Computed values

With HSE06 ΔSCF on r2SCAN+rVV10 geometries, we obtain for a surface O atom (bonded to 2 Ti, and to Ti of the adsorbate; 1.1 Å below the adsorbate-free surface's top heavy atom) beside the adsorbed product of the step O-TiCl3* + H2O → O-TiCl2(OH)* + HCl (earlier: TiCl4 binds at O-H and loses Cl as HCl) on hydroxylated anatase TiO2(001), with 4.7 terminal OH per nm² (coverage 0.78 per nm²) (remark: its lab check passed, but had no case like this; the real surface's full reconstruction is left out; the product may have lower forms) a core-level O 1s binding energy (from the vacuum level of the adsorbate-free surface, calibrated to one measured line) of 536.05 eV and a core-level O 1s binding-energy shift (relative to the substrate's own line) of 0.29 eV.
With PBEsol ΔSCF on r2SCAN+rVV10 geometries, we obtain for a Cl atom (in Cl4Ta; bonded to Ta, and to Ir of the surface; one of 3 alike) of the adsorbed product of the step TaCl5 → TaCl4* + Cl* on bare Ir(111) (coverage 0.98 per nm²) (remark: not checked against measurements; the product may have lower forms) a core-level Cl 2p3/2 binding-energy shift (relative to Cl bonded to Ta in gaseous TaCl5, a mean over 5 such atoms, after adding the adsorbate-free surface's work function) of -1.58 eV.
With DD-RSH-CAM, we obtain for the Mo$_{\mathrm{Zn}}$ defect in ordered Mg$_{0.125}$Zn$_{0.875}$Se in F$\bar{4}$3m, #216 (ordered-alloy cell, site 4b, Se coordination number 4, mean interatomic distance to these Se atoms 2.47 Å) a zero phonon line (hole capture at charge 0) of 1.75 eV, a relaxation energy (hole capture at charge 0) of 0.36 eV, a mean phonon energy (hole capture at charge 0) of 23 meV, a lower bound on the Huang Rhys factor (hole capture at charge 0) of 15.4, a classical barrier to nonradiative capture (hole capture at charge 0) of 1.36 eV and an emission peak if radiative (hole capture at charge 0) of 1.39 eV.
Calculations on a wurtzite AlN(0001) slab between two TiC(110) contacts held at equal potential (thickness 8 cation planes, NaCl-type TiC strained to the film, monodomain) with RPBE on r2SCAN+rVV10 geometries (remark: the same calculation in r2SCAN+rVV10 missed its lab check; an electrode reconstructed; an interface reacted; includes any change in the interface's bonding) yield a change in the electron barrier on polarization switching (pointing away from the electrode minus toward it) of 0.39 eV.
With DFT-r2SCAN, we obtain for an added Ir atom in TaN in P-6m2 (having taken the site of one N, which it pushed off) a Bader charge of Ir of -1.02 e, a magnetic moment of Ir of 0 μB, a relaxation volume of 27.4 Å³, a shortest Ir-N distance of 2.00 Å and a shortest Ir-Ta distance of 2.37 Å.
Calculations on N on O's site in rhombohedral YOF in R-3m with DFT-r2SCAN (remark: this charge state isn't settled) yield a distance from the N atom to its nearest neighbour, O (charge +5) of 1.26 Å, a displacement of the N atom from the lattice site (charge +5) of 1.42 Å, a distance from the N atom to its nearest neighbour, O (charge +4) of 1.35 Å, a displacement of the N atom from the lattice site (charge +4) of 2.48 Å, a distance from the N atom to its nearest neighbour, O (charge +2) of 1.40 Å and a displacement of the N atom from the lattice site (charge +2) of 0.49 Å.
With r2SCAN+rVV10 with HSE06 band edges, we obtain for the Na$_{\mathrm{Pb}}$ defect in galena (lead monosulfide) (Δμ$_{i}$ = 0 for all elements, relative to the elemental phases) (remark: not checked against measurements) a formation energy with Fermi level in mid gap of -1.28 eV and a most stable charge with Fermi level in mid gap of -1 e.
Calculations on SiCl3OC(CH3)(CHC(CH3)(O)) adsorbed on Ni/Si-terminated NiSi(010) (axes b < a < c) with optB88-vdW//rev-vdW-DF2 (remark: the same calculation in rev-vdW-DF2 missed its lab check on binding energies; a lower, chelated state may have been missed) yield a harmonic free energy of adsorption at 10 Pa (200 °C) of -0.92 eV, a harmonic free energy of adsorption at 10 Pa (300 °C) of -0.59 eV and a harmonic free energy of adsorption at 10 Pa (400 °C) of -0.26 eV.
Calculations on the gas-phase hydride-for-chloride exchange Cp2MoH2 + SiCl$_{4}$ → Cp2MoHCl + SiHCl$_{3}$ with transition-state theory with Eckart tunneling on ωB97M-V//ωB97X-D3(BJ) (remark: not checked against measurements) yield a log10 of the reaction probability per collision (100 °C, high-pressure limit) of -24.7, a log10 of the reaction probability per collision (200 °C, high-pressure limit) of -20.7, a log10 of the reaction probability per collision (300 °C, high-pressure limit) of -18.1 and a log10 of the reaction probability per collision (400 °C, high-pressure limit) of -16.2.
With r2SCAN+rVV10, we obtain for polar o-ZrO$_{2}$ co-doped on the cation sublattice with Y (6.25%) and Mo (3.12%) (zero external stress, single Zr$_{29}$Y$_{2}$MoO$_{64}$ SQS cell, concerted ferroelectric switching by O migration across the cation layers via Pbcm) (remark: this method missed its lab check; real films switch at far lower fields) an intrinsic coercive field from the path's steepest slope (forward) of 13.7 MV/cm and an intrinsic coercive field from the path's steepest slope (backward) of 13.7 MV/cm.
With rev-vdW-DF2, we obtain for CFO* dissociation to CO* + F* at the (111) surface of platinum (remark: not checked against measurements) a reaction energy (each species adsorbed separately) of -0.18 eV.
With DD-PBE0 on HSE06 geometries, we obtain for C on Si's site next to In on Si's site in diamond cubic Si in Fd-3m (charge 0, spin 1/2, about Cs symmetry, nucleus: Si with 4 Si at 2.34 to 2.36 Å, 3.77 Å from the atom with the most spin, mean of 2 alike) (remark: the cell is far too small for this state) a net spin on the atom (in its Voronoi cell) of 0.013 electrons.
With DFT-HSE06, we obtain for the F$_{\mathrm{O}}$–Sr$_{\mathrm{Hf}}$ pair in polar orthorhombic hafnium(IV) oxide in Pca2$_{1}$, #29 (charge 0, spin 1/2, on the O site with 3 Hf at a mean 2.10 Å, about C1 symmetry, nucleus: O with 1 O at 2.07 Å, 2 Hf at 2.08 Å and 1 Sr at 2.33 Å, with the most spin) (remark: this charge is never the stable one; the electron may be partly the host's own) a principal ¹⁷O hyperfine value (smallest in size) of 40.1 MHz, a principal ¹⁷O hyperfine value (middle in size) of 41.1 MHz, a principal ¹⁷O hyperfine value (largest in size) of -249 MHz and a core-polarization part of the isotropic ¹⁷O hyperfine coupling of 82.7 MHz.
With rev-vdW-DF2//r2SCAN+rVV10, we obtain for the ligand transfer F* + B(OCH3)3 → OCH3* + BF(OCH3)2, which hands OCH3 to a top La atom (originally bonded to 9 F) on LaF$_{3}$ (0001) surface (1.33 nm² surface cell) (remark: not checked against measurements; other bonds change too) a reaction energy (from the separated reactants to the separated products) of 0.39 eV and a desorption energy of the gaseous product of 0.96 eV.
Calculations on H$_{3}$PO$_{4}$-mediated Si–O bond hydrolysis in Si(OSiH$_{3}$)$_{2}$F–OSiH$_{3}$ (SiO$_{2}$ cluster model) in water (1 M etchant, 3 more waters treated explicitly, associative channel) with ωB97M-V/C-PCM//B3LYP-D4 (remark: this method missed its lab check) yield a log10 of the Eyring rate per bond in s⁻¹ (25 °C, 1 mol/L of etchant) of 0.4.
Calculations on a Zn atom (bonded to 4 O; 3.69 Å from the defect) at interstitial H (charge -1; as H on metal; nearest metals In at 1.9 Å, In at 2.5 Å, In at 2.5 Å, Zn at 2.5 Å and Ga at 2.7 Å) in amorphous mixed oxide of indium, gallium and zinc in the atomic proportions 2:1:3 with LAK on r2SCAN geometries (remark: such values missed their lab check; a learned potential made the glass; usually not the lowest form at this charge; the sign means little, as η is near 1) yield a quadrupole coupling C_Q of ⁶⁷Zn of -22.3 MHz.